{"formula": "InAgCs2Cl6 double perovskite", "sg": "Fm-3m, #225", "case": "Se-on-Cl substitution (Se_Cl), Se doping level: 16.7%", "xc": "SCAN", "total spin magnetic moment of the cell [μB]": 0.994, "largest atomic spin magnetic moment [μB]": 0.358}
{"formula": "SnPb2I6", "sg": "P-3m1, #164", "case": "neutral interstitial Cu (Cu_i), 36-site supercell, all Δμ = 0 relative to the elemental phases", "xc": "PET-OMat-S+D3(BJ) (machine-learned potential)", "ΔEf [eV]": 1.38}
{"formula": "BaCaF4", "sg": "R-3m", "case": "(11-20) surface, 8.3 Å film", "xc": "PBE0@PBE", "calculated Eg [eV]": 8.21}
{"formula": "Au3Y3Sb4", "sg": "I-43d, #220", "case": "Hg-on-Au substitution (Hg_Au), Hg doping level: 8.33%", "xc": "r2SCAN", "calculated max. energy gap near EF [eV]": 0.696, "calculated ε(lowest unoccupied) − ε(highest occupied) [eV]": 0.000}